formula; symmetry; case; functional; remark; result
O vacancy occupied by a single H atom in a-Ga2O3; -; total charge 0, r(Ga–H) = 1.56 Å, r(H···O) = 2.51 Å to the nearest O; r2SCAN; a learned potential made the glass; Bader charge of H -0.43 e
a-In-Ga-O (In:Ga = 1:5) containing an H_i defect; -; H bound to a pair of Ga atoms at distances of 2.13 and 2.17 Å, q = 0, no O closer to H than the one at 1.93 Å; r2SCAN; a learned potential made the glass; Bader charge of H -0.07 e
O vacancy capturing one H in amorphous Ga-Zn-O (Ga:Zn = 2:1); -; Zn–H–Ga bridge in charge state 0, Zn–H 1.71 Å, H–Ga 1.84 Å, min. H···O separation 2.46 Å; r2SCAN; a learned potential made the glass; Bader charge of H -0.46 e
O vacancy filled by one H in amorphous In-Ga-Zn oxide, In:Ga:Zn atomic ratio 1:1:4; -; H bound to a pair of Zn atoms at distances of 1.64 and 1.73 Å, q = 0, no O closer to H than the one at 2.68 Å; r2SCAN; a learned potential made the glass; Bader charge of H -0.44 e
additional H atom in a-Cu50Zr50; -; in one cell, at the highest saddle of the easiest endless path, with nearby atoms Cu 1.72, Zr 2.03, Zr 2.05, Zr 2.53 Å away; r2SCAN; a learned potential made the glass; "Bader charge of H -0.59 e; rough partial volume of H 2.3 Å³; change in the cell's magnetic moment on adding H -0.15 μB; largest displacement of a host atom (one of Zr) 0.17 Å"
iridium monosilicide; #62; H at a vacancy trap on the Ir sublattice, H coordination: 1 Ir + 1 Si; r2SCAN; -; "Bader charge of H -0.21 e; Bader volume of H 4.9 Å³"
iridium; #225; migration of the H interstitial, highest-energy TS for 3D migration, H neighbors: 3 Ir; r2SCAN; -; "Bader charge of H -0.12 e; Bader volume of H 2.2 Å³"
palladium silicide; #189; H interstitial, another low-lying interstitial site, hydrogen adjacent to 3 palladium and 1 silicon atoms, 1.66 Å from the nearest palladium position in the perfect crystal; r2SCAN; -; "Bader charge of H -0.12 e; Bader volume of H 3.3 Å³"